- hexagonal Li3Sb in P63/mmc: PBEsol+D3 computed bandgap energy 0.35 eV [expt.: band gap 1.0 eV (α, Na3As type, thermal gap, approximate)]